First-principles data

Calculations on V_O near the Al2O3/In0.5Ga0.5As(001) interface (As-terminated In0.5Ga0.5As) (4.1 Å into the amorphous Al2O3 from interface 1, the upper As-terminated (001) face of In0.5Ga0.5As against Al2O3, at a site bonded to 3 Al) with HISS (remark: one site in one model; shallow levels aren't counted) yield a stable charge state q for E_F anywhere in the In0.5Ga0.5As band gap of 0.00 e.